First-principles data

Au6Pt5 (Immm) was studied in MACE-MPA-0 (machine-learned potential) (remark: doubtful: it relaxed to a cell whose proportions differ from the given one's by over 8%), where its bulk modulus equals 150 GPa.
Within r2SCAN meta-GGA, MgScCuZn (P4/nmm) is found to have a density ρ of 4.825 g/cm3 and an average nearest-neighbour interatomic distance of 2.784 Å.
Within MACE-MPA-0 (machine-learned potential), PtRuF6 (P312) (remark: without LO-TO splitting) is found to have an ω_max(Γ) of 433 1/cm.
Within PET-OMat-S (machine-learned potential), Nb5Co (Cmmm) (remark: without LO-TO splitting) is found to have an ω_max(Γ) of 241 1/cm.